Computed values

Ni2Si (I4/mcm) by r2SCAN => net magnetic moment 0.00 μB per atom
MgBaH4 (Cmcm, orthorhombic) by r2SCAN => volume 13.5 Å³ per atom
B2 CuPd by r2SCAN => net magnetic moment 0.00 μB per atom
Cd2Rb2O3 (P2_1/c, monoclinic) by HSE06 => theoretical least direct gap 1.99 eV
manganese dibromide (P-1, triclinic) by r2SCAN+rVV10 => net magnetic moment 0.00 μB per atom
rubidium hexafluoroarsenate (R-3, rhombohedral) by r2SCAN+rVV10 => formation energy -2.70 eV per atom
U3P3S (C2, monoclinic) by r2SCAN (remark: the crystal is unstable) => energy given off in reacting with ice 1.95 eV per molecule
antimony(III) oxyfluoride (P2/c, monoclinic) by PBE => net magnetic moment 0.00 μB per atom